DFT results

When Ga in place of one Ti atom 4.2 Å below the TiN(100) surface is calculated with RPBE on rescaled rev-vdW-DF2 geometries (remark: the same calculation in rev-vdW-DF2 missed its lab check on pure metals), the substitution energy of Ga for Ti (Ga referenced to gas-phase GaH3 minus 3/2 H2, Ti to solid Ti) is 3.11 eV. We ran HSE06 on the P–N complex (P_Si–N_O) in ZrSiO4 (zirconium orthosilicate) [I4_1/amd] (charge -1, spin 1/2, about C1 symmetry, nucleus: Zr with 8 O at 2.20 to 2.32 Å, with the most spin) (remark: hardly checked against measurements for such a metal; this charge is never the stable one; the orbital term is left out, and may be large; the isotropic part lacks core polarization) and found that its ⁹¹Zr dipolar hyperfine term T (A∥ = a_iso + 2T) is 27.4 MHz. We ran r2SCAN+rVV10 on the etch step (*Si)3SiCl + H(g) → (*Si)2SiHCl + *Si• (H• breaking the Si-Si back bond) on Si(111) with one Cl bonded to every outermost Si atom (surface area of 1.15 nm² per cell) and found that its d(Si–H) of the new bond in the product is 1.49 Å. When the recoil ejection of OH from the surface of α-cristobalite SiO2(101) with 2.4 OSiMe3 and 2.4 OH per nm² (recoil: 7.402 eV to whole OH, direction: outward normal, surface attachment: 1 O-Si bond, depth of group's O below highest atom: 4.38 Å, cell: 1.63 nm², temperature: 0 K, one trajectory) is calculated with r2SCAN molecular dynamics, the OH height at 87.02 fs relative to its initial position is 3.51 Å, the OH height at 109.52 fs relative to its initial position is 4.03 Å, the OH height at 130.52 fs relative to its initial position is 4.50 Å, the OH height at 153.02 fs relative to its initial position is 5.01 Å, the OH height at 175.52 fs relative to its initial position is 5.51 Å and the OH height at 198.02 fs relative to its initial position is 6.01 Å.